Crystal	Symmetry	Method	ΔH_mix relative to ZnSe (P63mc) and ZnS (P63mc) [meV per atom]
Zn₂SeS	Cm, #8	LDA	10.90